Computed values

Formula & Case & Theory & Remark & Mean absolute C_Q(¹¹⁵In), avg. of 8 quenched samples [MHz] & Mean ¹¹⁵In NQCC magnitude (C_Q, lowest of 8 quenched configurations) [MHz] & Site-averaged absolute QCC (C_Q) of In-115, maximum among 8 quenched structures [MHz] & Scatter (1σ) of the mean size of the quadrupole coupling C_Q of ¹¹⁵In (over 8 quenched samples) [MHz] \\
\hline
low-density non-crystalline InGaZnO$_{4}$ (mass density 4.75 g/cm³) & free of defects & HSE06 on r²SCAN geometries & such values missed their lab check, which had only other elements; a learned potential made the glass & 236 & 199 & 281 & 24 \\